According to ωB97M-V//r²SCAN+rVV10, the reaction Ti* + 4 F* + 2 NH3(g) → Ti vacancy + TiF4(NH3)2(g) at a top Ti atom (originally bonded to 4 O and 2 F) on fluorinated anatase TiO2(101) surface bearing 10.3 F per nm² (1.16 nm² supercell) (remark: not checked against measurements) has a total reaction energy per atom removed of 2.06 eV.
According to ωB97M-V//r²SCAN+rVV10, the etch reaction 1/2 Ga2O3(s) + 3 iPrOH(g) → Ga(OiPr)3(g) + 1.5 H2O(g) of bulk Ga2O3 [C2/m] (remark: only r2SCAN+rVV10 has a lab check's verdict) has a total reaction energy per atom removed of 1.89 eV.
According to RPBE//r²SCAN+rVV10, the reaction Hf* + 4 F* + 4 C2H6(g) → Hf(C2H5)4(g) + 4 HF(g) at the added Hf atom (originally bonded to 6 F) on HfF4(100) plus one HfF4 unit (1.52 nm² supercell) (remark: r2SCAN+rVV10 missed its lab check on which materials etch) has a total reaction energy per atom removed of 10.02 eV.
According to RPBE//r²SCAN+rVV10, the reaction Y* + 3 F* + 3 CH4(g) → Y(CH3)3(g) + 3 HF(g) at the added Y atom (originally bonded to 6 F) on YF3(010) plus one YF3 unit (1.66 nm² supercell) (remark: r2SCAN+rVV10 missed its lab check on which materials etch) has a total reaction energy per atom removed of 9.98 eV.
At the r²SCAN+rVV10 level, the reaction Sn* + 4 F* + 4 HBr(g) → Sn vacancy + SnBr4(g) + 4 HF(g) at a top Sn atom (originally bonded to 5 O and 1 F) on surface-fluorinated rutile-type SnO2(110) with an areal F density of 9.3 nm⁻² (1.29 nm² supercell) (remark: this method missed its lab check on which materials etch; sensitive to the slab's thickness) shows a total reaction energy per atom removed of 3.80 eV.
At the ωB97M-V//r²SCAN+rVV10 level, the reaction Zr* + 4 F* + en(g) → ZrF4(en)(g) (en = ethylenediamine) at the added Zr atom (originally bonded to 6 F) on (100) surface of β-ZrF4 with one ZrF4 unit added (1.54 nm² supercell) (remark: not checked against measurements) shows a total reaction energy per atom removed of 0.14 eV.
According to RPBE//r²SCAN+rVV10, the reaction Ca* + 2 F* + CH3OH(g) → Ca vacancy + CaF(OCH3)(g) + HF(g) at a top Ca atom (originally bonded to 7 F) on CaF2(111) (1.52 nm² supercell) (remark: r2SCAN+rVV10 missed its lab check on which materials etch) has a total reaction energy per atom removed of 5.43 eV.
According to RPBE//r²SCAN+rVV10, the etch reaction CuCl2(s) + Hacnac(g) → CuCl(acnac)(g) + HCl(g) (acnac = 4-iminopent-2-en-2-olate) of bulk CuCl2 [C2/m] (remark: only r2SCAN+rVV10 has a lab check's verdict) has a total reaction energy per atom removed of 0.35 eV.